Compound  Space group  System  Functional  Remark  Result
Heusler MgPd2Sb  -  isolated Sn solute atom  r2SCAN  it replaces Sb  enthalpy of solution at saturation 0.01 eV; volume change ΔV -1.3 Å³ per solute atom
Mg3TeSe2  Cc  native selenium interstitial, in the growth that favours it most  r²SCAN+rVV10 with HSE06 band edges  -  E_form at the VBM (q = +2) 1.07 eV; E_form at the VBM (q = +1) 1.63 eV; E_form at the VBM (q = 0) 2.32 eV; E_form at the VBM (q = -1) 5.04 eV; E_form at the VBM (q = -2) 7.52 eV
A-La2O3  -  oxygen vacancy, site 2d at 1/3 2/3 0.65  r²SCAN with HSE06 band edges  further charges may be stable  zero-phonon line for hole capture in charge state +1 3.73 eV; lattice reorganization energy λ (h⁺ capture, initial q = +1) 1.01 eV; average phonon energy for hole capture in charge state +1 39 meV; Huang–Rhys factor S (lower bound, hole capture, q = +1) 26.0; classical NMP hole-capture barrier (initial charge state +1) 1.81 eV; Eem (radiative h⁺ capture, initial charge +1) 2.71 eV
Co4GaGe3 (10-11) surface  R3  Co termination above Ga  r2SCAN  -  WF 4.44 eV